| Compound | Symmetry | System | Theory | Remark | Result |
|---|---|---|---|---|---|
| NbMoSe3Te | P3m1 | neutral Se monovacancy (VSe) (site 2 of 3), biaxially strained by +0.8% in the (0001) plane (ordered-cell indices), supercell of 24 atoms | LDA | doubtful | mean density of states in a window of roughly ±0.4 eV centred on EF 0.338 states/eV per atom |
| TaNb2C3 | P-3m1 | neutral Nb-on-Ta antisite, 24-atom cell | PW91 | - | mean density of states in a window of roughly ±0.4 eV centred on EF 0.354 states/eV per atom |
| CoCuAl | F-43m | - | PBEsol | - | mean density of states in a window of roughly ±0.4 eV centred on EF 1.121 states/eV per atom; spin polarisation near the Fermi level -44.66 % |
| Cd3In | Pm-3m | - | r2SCAN | - | mean density of states in a window of roughly ±0.4 eV centred on EF 0.322 states/eV per atom |
| AgAl6 | C2/m | Pb replacing Al (PbAl) (next to 2 Ag and 10 Al), 16.7% Pb substitution | LDA | - | mean density of states in a window of roughly ±0.4 eV centred on EF 0.396 states/eV per atom |
| hexagonal WC | - | - | optB86b-vdW | - | mean density of states in a window of roughly ±0.4 eV centred on EF 0.153 states/eV per atom |
| Ta4Zn5 | I4/mmm | Ag substituting for Zn (12-fold site), 20% Ag | vdW-DF-cx | - | mean density of states in a window of roughly ±0.4 eV centred on EF 0.535 states/eV per atom |
| TaSiC2 | P63mc | neutral Si-on-C antisite (3-fold site), 32-atom cell | PBEsol | - | mean density of states in a window of roughly ±0.4 eV centred on EF 0.353 states/eV per atom |
| SrAg4AsSb | R3m | Si replacing As (SiAs), 1 out of 4 | MS2 | - | mean density of states in a window of roughly ±0.4 eV centred on EF 0.188 states/eV per atom |
| ZrTa2Si9C12 | P31m | - | PBE | - | mean density of states in a window of roughly ±0.4 eV centred on EF 0.230 states/eV per atom |
| TlTi5Se8 | C2/m | - | GFN1-xTB (tight binding) | doubtful: it relaxed to a cell whose proportions differ from the given one's by over 8% | mean density of states in a window of roughly ±0.4 eV centred on EF 1.698 states/eV per atom |
| ZrTaIr2Si2 | Pmn21 | - | PBEsol | - | mean density of states in a window of roughly ±0.4 eV centred on EF 0.472 states/eV per atom |
| Au3Cu3Sn5Bi | P3m1 | Ag substituting for Au (site 2 of 3), 16.7% Ag | WC | - | mean density of states in a window of roughly ±0.4 eV centred on EF 0.376 states/eV per atom |
| MgCuAl2 | Cmcm | - | PW91 | - | mean density of states in a window of roughly ±0.4 eV centred on EF 0.255 states/eV per atom |
| rock-salt InP | - | - | r2SCAN | doubtful | mean density of states in a window of roughly ±0.4 eV centred on EF 0.439 states/eV per atom |
| MoIr | R-3m | - | r2SCAN+SOC | - | mean density of states in a window of roughly ±0.4 eV centred on EF 0.772 states/eV per atom |
| Ag3Sn | P-6m2 | - | LDA | - | mean density of states in a window of roughly ±0.4 eV centred on EF 0.282 states/eV per atom |
| ZrTiN2 | Pm | Hf substituting for Ti (site 1 of 3), 1 in 6 | PBEsol | - | mean density of states in a window of roughly ±0.4 eV centred on EF 0.395 states/eV per atom |
| rock-salt SnP | - | - | MS2 | - | mean density of states in a window of roughly ±0.4 eV centred on EF 0.310 states/eV per atom |
| TaWCN | Pmm2 | neutral N antisite on the C site (NC), 32-atom supercell | PBEsol | - | mean density of states in a window of roughly ±0.4 eV centred on EF 0.084 states/eV per atom |
| La2MnCoSn2 | P-4m2 | - | r2SCAN | - | mean density of states in a window of roughly ±0.4 eV centred on EF 0.697 states/eV per atom; spin polarisation near the Fermi level -41.00 %; maximum local spin moment 3.899 Bohr magnetons |
| Ta3TiC4 | Pm-3m | - | r2SCAN | - | mean density of states in a window of roughly ±0.4 eV centred on EF 0.292 states/eV per atom |
| HgIn | R-3m | neutral interstitial O atom (O(i)), 32-atom supercell | LDA | - | mean density of states in a window of roughly ±0.4 eV centred on EF 0.396 states/eV per atom |
| Ir2PdNi3Si3 | Amm2 | - | r2SCAN | - | mean density of states in a window of roughly ±0.4 eV centred on EF 0.446 states/eV per atom; energy relative to the composition-weighted average of PdNiSi and IrNiSi in their P-62m forms -7.380 meV per atom |
| Ag3Cu3AlSn | Pm | - | r2SCAN+SOC | - | mean density of states in a window of roughly ±0.4 eV centred on EF 0.269 states/eV per atom |
| NbWGeSi3 | Pm | neutral Ge antisite on the Si site (GeSi) (next to 4 Ge, 3 Nb, 1 Si and 2 W), 24-atom supercell | PBEsol | - | mean density of states in a window of roughly ±0.4 eV centred on EF 0.267 states/eV per atom |
| TiNbC2 | P4/mmm | - | PBEsol | - | mean density of states in a window of roughly ±0.4 eV centred on EF 0.298 states/eV per atom |
| HfAl3 | C2/m | neutral Hf vacancy, 32-atom cell | r2SCAN | - | mean density of states in a window of roughly ±0.4 eV centred on EF 0.277 states/eV per atom |
| SnSi2Ge3 | P3m1 | neutral Ge antisite on the Sn site (GeSn), 24-atom supercell | LDA | - | mean density of states in a window of roughly ±0.4 eV centred on EF 0.081 states/eV per atom |
| NbWS3Se | P1 | Te replacing Se (TeSe) (next to 2 Nb and 1 W), 1 out of 4 | rVV10 | - | mean density of states in a window of roughly ±0.4 eV centred on EF 0.485 states/eV per atom |
| GeSSe | P-3m1 | In substituting for Ge (next to 6 Se), 7.14% In | LDA | - | mean density of states in a window of roughly ±0.4 eV centred on EF 0.235 states/eV per atom |
| RuNi | R-3m | - | LDA | - | mean density of states in a window of roughly ±0.4 eV centred on EF 1.350 states/eV per atom |